Simulation summary

Q: What does HISS give for a Si3≡Si• dangling bond near the Al2O3/Si(001) interface (0.9 Å into the Si from interface 1, the upper (001) face of Si against Al2O3, total charge 0, reaction: Si-H + H′2 → Si-H′ + HH′) (remark: one path at one site in one model; more than one step, with one saddle converged; the same calculation in HSE06 missed its lab check)?
A: The forward barrier height is 1.89 eV and the reverse activation energy is 1.89 eV.

Task: estimate the PW6B95-D3(BJ)//ωB97X-D3(BJ) result for the vapor-phase conversion of NbI5 and AlH3 into NbHI4 and AlH2I by exchange of ligands (remark: not checked against measurements).
Answer: ΔrH(298 K) -59.3 kJ mol⁻¹

Q: What does HSE06 give for interstitial H near the a-SiO2/a-InGaZnO4 interface in structure model 2 (4.0 Å into the amorphous SiO2 from interface 2, bonded to 1 O at charge +1, bonded to 1 Si at charge -1) (remark: one site in one model; one charge is only metastable; its depth differs with its charge; this method missed its lab check; includes rebonding)?
A: The mass-weighted distortion ΔQ (+1/0) is 4.4 amu^½ Å.

Task: estimate the HSE06 result for interstitial Co in cubic GaP (with the pure elements as reservoirs) (remark: a lower state may be missing; a hybrid suits this metal reservoir poorly; not checked against measurements).
Answer: E_form (EF at midgap) 1.43 eV, most stable charge state with the Fermi level at midgap 1 e, energy of formation for net charge +1 with the electron chemical potential at the VBM 0.30 eV, energy of formation for net charge 0 with the electron chemical potential at the VBM 2.15 eV and energy of formation for net charge -1 with the electron chemical potential at the VBM 4.38 eV

Task: estimate the optB88-vdW//r²SCAN+rVV10 result for the reaction HfCp(NMe2)3 → Hf(NMe2)3* + C5H5* (HfCp(NMe2)3 = (cyclopentadienyl)tris(dimethylamido)hafnium) on clean (110) surface of tungsten (1.13 nm² cell) (remark: r2SCAN+rVV10 missed its lab check on barriers; a higher saddle may lie on the way; crowded by its periodic images; the adsorbed molecule has a nearly broken bond; the saddle may be that of another motion).
Answer: activation energy Ea referenced to the adsorbed state 1.08 eV

Q: What does RPBE//rev-vdW-DF2 give for the SiClCH3* fragmentation step giving CH3* + SiCl* on a CoSi(100) slab with an Co/Si mixed termination?
A: The transition-state energy relative to the adsorbed reactant is 1.02 eV.

Q: What does LAK on r²SCAN geometries give for an O atom (bonded to 2 In and 2 Zn at 1.98 to 2.43 Å) in amorphous In-Ga-Zn-O (In:Ga:Zn = 3:1:2) (defect-free, quenched sample 6) (remark: such values missed their lab check; a learned potential made the glass)?
A: The oxygen-17 quadrupolar coupling C_Q is 3.70 MHz.

Q: What does r2SCAN give for Cl on O's site next to a vacancy of O in alpha-Al2O3 (R-3c) (charge +1)?
A: The Bader charge of one Al atom 1.3 Å from the defect center is 1.18 e, the Bader charge of one O atom 2.2 Å from the defect center is -1.69 e, the Bader charge of one O atom 2.3 Å from the defect center is -1.69 e, the Bader charge of one O atom 2.4 Å from the defect center is -1.67 e, the mean Bader charge on 3 Al atoms at 2.5 Å from the defect centre is 2.47 e and the Bader charge of one Al atom 3.0 Å from the defect center is 2.39 e.